First-principles data

The (001) surface of ScAgTe2 (P-421m) (13.7 Å film) was studied in DFT-PBEsol, where its EA equals 4.21 eV.
Within HISS, Mn1 Sn1 Te4 Tl2 (I$\bar{4}$2m, tetragonal) (remark: not the ground state) is found to have a highest spin magnetic moment among all atomic sites of 4.704 Bohr magnetons.